Computed values

| Formula | Symmetry | Case | Functional | Result | measured |
|---|---|---|---|---|---|
| ordered InSe$_{0.5}$S$_{0.5}$ | No. 160 | biaxially strained by -0.75% in the (0001) plane | optB88-vdW | E$_{strained}$ − E$_{unstrained}$ 0.758 meV atom⁻¹; half-trace of the in-plane stress tensor (compression negative) -0.569 GPa | - |
| Sn3GeTe4 | R3m | - | HSE06@PBE | computed band-gap energy 0.2 eV | - |
| Al$_{2}$Ga$_{4}$P$_{3}$As$_{3}$ | No. 1 | under uniaxial strain of -2% in the [010] direction | HSEsol | computed band-gap energy 1.8 eV | - |
| Nb$_{4}$Al$_{3}$C$_{6}$ (niobium aluminum carbide) | No. 194 | - | MACE-MPA-0 (machine-learned potential) | bulk modulus 257 GPa | - |
| Nb-Al compound NbAl$_{5}$ | No. 182 | - | PET-OMAD-S (machine-learned potential) | formation enthalpy -0.2 eV/atom | - |
| ordered PtSe$_{1.5}$Te$_{0.5}$ | No. 164 | biaxially strained by +1% in the (0001) plane | r2SCAN+D3(BJ) | electronic DOS in a window of about ±0.4 eV centered on the Fermi energy 0.274 states/eV per atom; E$_{strained}$ − E$_{unstrained}$ 2.667 meV atom⁻¹; half-trace of the in-plane stress tensor (compression negative) 1.817 GPa | - |
| CdPbO$_{2}$ (cadmium lead oxide) | No. 129 | - | rev-vdW-DF2 | computed band-gap energy 1.2 eV | - |
| ordered In$_{0.5}$Al$_{0.5}$P$_{0.25}$As$_{0.75}$ | No. 160 | biaxially strained by -1.6% in the (11-20) plane | PBEsol | electronic DOS in a window of about ±0.2 eV centered on the Fermi energy 0.433 states/eV per atom; E$_{strained}$ − E$_{unstrained}$ 3.605 meV atom⁻¹; half-trace of the in-plane stress tensor (compression negative) -1.808 GPa | - |
| HfZr3C2N2 | Pmm2 | - | PET-OMat-S (machine-learned potential) | cell volume per atom 12 Å3/atom | - |
| Zr$_{3}$N$_{2}$O$_{3}$ | No. 36 | biaxially strained by +1.5% in the (001) plane | MACE-MPA-0 (machine-learned potential) | E$_{strained}$ − E$_{unstrained}$ 6.335 meV atom⁻¹; half-trace of the in-plane stress tensor (compression negative) 4.486 GPa | - |
| CaSnO$_{3}$ (calcium tin oxide) | No. 160 | 4 GPa | LDA | volumetric change -2.529 % | - |
| PbGe (lead germanide) | No. 216 | - | PET-OMat-S (machine-learned potential) | cell volume per atom 34 Å3/atom | - |
| bronze-phase TiO$_{2}$ | - | biaxially strained by +1.6% in the (001) plane | Buckingham (force field) | E$_{strained}$ − E$_{unstrained}$ 6.931 meV atom⁻¹; half-trace of the in-plane stress tensor (compression negative) 5.598 GPa | - |
| rhombohedral LiNbO$_{3}$ | No. 161 | - | HSE06@PBE | computed min. direct gap 5.496 eV | smallest direct gap 3.8 eV (single crystal, optical absorption) |
| Al$_{2}$NP | No. 156 | biaxially strained by -0.5% in the (0001) plane | LDA | lowest zone-centre optic mode frequency (negative when imaginary) 151.3 cm^-1 | - |
| Al$_{2}$O$_{3}$ (aluminum oxide) | No. 58 | - | PBEsol | average electron effective mass 0.44 m_e | - |
| Cs$_{2}$Cd$_{3}$N$_{2}$Se | No. 191 | - | MACE-MPA-0 (machine-learned potential) | cell volume per atom 36 Å3/atom | - |
| Ge$_{2}$Y$_{2}$Te$_{5}$ | No. 164 | - | rVV10 | direction-averaged hole mass m$_{h}$ (harmonic mean) 1.236 m_e | - |
| MgCdCu2O4 | P4mm | at 2.5 GPa | LDA | computed band-gap energy 0.0 eV | - |
| W3MoSe8 | Imm2 | -2.25% biaxial strain in the (010) plane | PBE+D3(BJ) | E$_{strained}$ − E$_{unstrained}$ 15.38 meV atom⁻¹; half-trace of the in-plane stress tensor (compression negative) -5.647 GPa | - |
| ordered Cd$_{0.5}$Zn$_{0.5}$Se | No. 115 | biaxially strained by +2% in the (001) plane | Stillinger-Weber (force field) | cell volume per atom 26 Å3/atom | - |
| VReS₂Te₂ | P-6m2, hexagonal | using the MoReS₂Te₂ cell parameters | r2SCAN+D3(BJ) | electronic DOS in a window of about ±0.2 eV centered on the Fermi energy 0.346 states/eV per atom; spin polarization near the Fermi level -17.12 %; max. atomic spin moment m$_{s}$ 1.041 μ_B | - |
| SnSi2 | I-4m2 | -2.25% biaxial strain in the (001) plane | PBEsol | E$_{strained}$ − E$_{unstrained}$ 9.726 meV atom⁻¹; half-trace of the in-plane stress tensor (compression negative) -2.910 GPa | - |
| W-Cu compound WCu$_{5}$ | No. 167 | - | MACE-MPA-0 (machine-learned potential) | G$_{VRH}$ 52.41 GPa; Hill-averaged Young's modulus 143.5 GPa; C$_{11}$ 278.8 GPa; C$_{12}$ 176.6 GPa; C$_{13}$ 118.5 GPa; C$_{33}$ 268.5 GPa | - |